formula	method	remark	result
Ge50Te27S23 glass (at.%)	r2SCAN+rVV10	a learned potential made the glass	density 4.812 g/cm³; elastic modulus 33.8 GPa; ⟨CN⟩ 2.99; average bond length 2.543 Å; ΔEf -0.0401 eV atom⁻¹
Zr34Al25Cu22Hf19 glass (at.%)	DFT-r2SCAN	a learned potential made the glass	density 7.614 g/cm³; ⟨CN⟩ 12.2; average bond length 2.970 Å; ΔEf -0.180 eV atom⁻¹
amorphous As27Ge18Ga11S44	a learned potential	-	density 3.627 g/cm³; atomic density (N) 39.65 atoms/nm³; ⟨r⟩ 2.909
Co83B17 glass (at.%)	DFT-r2SCAN	a learned potential made the glass	density 8.483 g/cm³; ⟨CN⟩ 12.2; average bond length 2.418 Å; ΔEf 0.0514 eV atom⁻¹
Fe38Co27Ta7B28 glass (at.%)	DFT-r2SCAN	a learned potential made the glass	density 8.684 g/cm³; ⟨CN⟩ 12.0; average bond length 2.430 Å; ΔEf -0.0504 eV atom⁻¹
Si0.54Al0.24Y0.22O1.64N0.086 glass	r2SCAN+rVV10	a learned potential made the glass	density 3.158 g/cm³; elastic modulus 89.1 GPa; mean cation coordination number 4.59; average bond length 1.883 Å; ΔEf -3.11 eV atom⁻¹
(Bi2O3)0.609(Nb2O5)0.13(ZrO2)0.104(TeO2)0.157 glass	r2SCAN+rVV10	a learned potential made the glass	density 7.588 g/cm³; elastic modulus 53.3 GPa; mean cation coordination number 5.31; average bond length 2.216 Å; ΔEf -1.76 eV atom⁻¹
(ZnO)0.79(GeO2)0.21 glass	r2SCAN+rVV10	a learned potential made the glass	density 5.240 g/cm³; elastic modulus 84.5 GPa; mean cation coordination number 4.21; average bond length 1.940 Å; ΔEf -1.62 eV atom⁻¹